DFT results

With r²SCAN, we obtain for SrLaMg2Ni (space group P4/mmm) an imaginary part of the interband dielectric function at 3 eV of 11 and an imaginary part of the interband dielectric function at 5 eV of 4.4.